First-principles data

* CuNbS2 in R3m, No. 160: optB86b-vdW formation energy per atom -0.90 eV atom⁻¹
* TlPt2Se3 in P-3m1, No. 164: hybrid DFT (HSE06) computed E_gap 0.99 eV